First-principles data

DFT-PBEsol run on C24H56BiI9N4 (space group P-1) (remark: doubtful: the cell isn't fully relaxed) finished: hole mass (harmonic mean over directions) = 3.285 m_e
vdW-DF-C09 run on monoclinic Lu₂Si₂Se₇ (space group C2/m) finished: hole mass (harmonic mean over directions) = 0.508 m_e
HSE06+D3 run on monoclinic C₂H₉N₄O₄P (space group Cc), at 2 GPa (remark: doubtful) finished: hole mass (harmonic mean over directions) = 5.715 m_e
TM run on CsRbHgTe (space group P4222) finished: hole mass (harmonic mean over directions) = 0.730 m_e, energy relative to the F-43m order = -5.330 meV/atom